When CaRe2N4 in Pnnm is calculated with r²SCAN, the magnetization M is 0.00 μB/atom.